Computed values

When Ir3Sc5 in P63/mcm is calculated with r²SCAN, the bulk modulus is 115 GPa.
When CaNb2O4 in Cmcm is calculated with r²SCAN, the bulk modulus is 188 GPa.
When Ni2Cu7Be8Pb in P4/nmm is calculated with GGA-PBEsol, the bulk modulus is 113 GPa.
When NaIn7Sb7 in P-3m1 is calculated with r2SCAN+rVV10, the bulk modulus is 42 GPa.
When ordered Mg0.75Zn0.25O in Cm is calculated with r²SCAN, the bulk modulus is 130 GPa.
We ran r2SCAN+rVV10 on Ba2BiI2K in R-3m and found that its bulk modulus is 18 GPa.
We ran r2SCAN+rVV10 on ordered Ge0.6Si0.4 in P41212 and found that its bulk modulus is 82 GPa.
When Ge3Mo4Ni in I4/mcm is calculated with r²SCAN, the bulk modulus is 225 GPa.
When Re5B6 in Cmmm is calculated with r²SCAN, the bulk modulus is 367 GPa.
When chalcopyrite BeSiAs2 in I-42d is calculated with r2SCAN+rVV10, the bulk modulus is 86 GPa.
We ran r²SCAN on N3ZnZr2 in R3m and found that its bulk modulus is 209 GPa.
When Ba2Cu3Ag in Imm2 is calculated with r²SCAN, the bulk modulus is 42 GPa.